crystal, system, theory, remark, result
Y-doped wurtzite GaN with Y on 8.33% of cation sites, "(0001) film at -3% biaxial strain, one quasi-random Ga44Y4N48 cell", r2SCAN+rVV10, -, density ρ 6.266 g/cc; effective polar phonon frequency normal to the c axis 567 cm^-1; effective polar phonon frequency along c 537 cm^-1
polar orthorhombic (Pca21) HfO2 with Al on 6.25% of the cation sites and compensating vacancies on 1.56% of the O sites, "(001) film at 0% biaxial strain, one quasi-random Hf30Al2O63 cell", r2SCAN+rVV10, -, density ρ 10.137 g/cc; effective polar phonon frequency 290 cm^-1
polar orthorhombic (Pca21) ZrO₂ with La on 6.25% of the cation sites and Nb on 6.25% of the cation sites, "(001) film at -2% biaxial strain, one quasi-random Zr28La2Nb2O64 cell", r2SCAN+rVV10, -, density ρ 6.239 g/cc; effective polar phonon frequency 302 cm^-1
"gadolinium-doped HfO₂, monoclinic P21/c polymorph, 12.5% cation-site substitution, 3.12% of O sites vacant as compensation", "clamped to the polar phase's (001) plane at +2% biaxial strain, in its own lowest orientation, one quasi-random Hf28Gd4O62 cell", r2SCAN+rVV10, -, density ρ 9.742 g/cc; effective polar phonon frequency 330 cm^-1
ZrO₂ (polar orthorhombic Pca2₁) doped with Al on 6.25% of the cation sublattice and charge-balanced by vacancies on 1.56% of O sites, "(001) film at -2% biaxial strain, one quasi-random Zr30Al2O63 cell", r2SCAN+rVV10, -, density ρ 6.035 g/cc; effective polar phonon frequency 296 cm^-1
wurtzite AlN with Hf on 6.25% of the cation sites and compensating vacancies on 2.08% of the cation sites, "(0001) film at 0% biaxial strain, one quasi-random Al44Hf3N48 cell", r2SCAN+rVV10, -, density ρ 3.889 g/cc; effective polar phonon frequency normal to the c axis 649 cm^-1; effective polar phonon frequency along c 581 cm^-1
"Sr-doped, O-deficient tetragonal ZrO₂ (P42/nmc) with Sr on 3.12% of cation sites and compensating vacancies on 1.56% of O sites", "clamped to the polar phase's (111) plane at +3% biaxial strain, in its own lowest orientation, one quasi-random Zr31SrO63 cell", r2SCAN+rVV10, "the tetragonal cell is distorted, and is tetragonal only on average", density ρ 5.826 g/cc; effective polar phonon frequency 277 cm^-1
"wurtzite AlN alloyed with B and Lu at 4.17% and 4.17% of the cation sites, respectively", "stress-free, one quasi-random Al44B2Lu2N48 cell", r2SCAN+rVV10, -, density ρ 3.717 g/cc; effective polar phonon frequency normal to the c axis 653 cm^-1; effective polar phonon frequency along c 610 cm^-1
wurtzite GaN with Mg on 8.33% of the cation sites and Ti on 8.33% of the cation sites, "stress-free, one quasi-random Ga40Mg4Ti4N48 cell", r2SCAN+rVV10, -, density ρ 5.641 g/cc; effective polar phonon frequency normal to the c axis 547 cm^-1; effective polar phonon frequency along c 508 cm^-1
Al₃Lu (amorphous), melt-quenched, PBEsol, a learned potential made the glass, density (ρ) 5.51 g/cc; volume change from the Pm-3m crystal with as many atoms (uncertain by 0.5 points or more) 6.6 %
"tetragonal P42/nmc phase of HfO₂ with Y (3.12% of cation sites) and Gd (3.12% of cation sites), charge-balanced by vacancies on 1.56% of the O sublattice", "stress-free, one quasi-random Hf30YGdO63 cell", r2SCAN+rVV10, -, density ρ 10.343 g/cc; effective polar phonon frequency 162 cm^-1
solid ZrCl4, "chain structure, space group P2/c, 2 formula units per primitive cell", rev-vdW-DF2, -, density ρ 2.818 g/cc; lattice parameter along the unique axis 7.379 angstrom; lowest Γ-point optical phonon wavenumber 43 cm^-1